Calculated properties

r2SCAN+rVV10 run on PbO2 [P-3m1] finished: volumetric mass density = 9.25 g/cm^3, signed distance to the hull of all other phases (positive above) = 157 meV per atom, cohesive energy per atom = 3.81 eV per atom; vs experiment: PbO2 (P42/mnm): density 9.4 g/cm³ (298 K); PbO2 (tetragonal, P42/mnm): cohesive energy 3.3235 eV per atom (0 K)
PBE run on orthorhombic La2Rh [Pnma] finished: volume = 29 Å^3/atom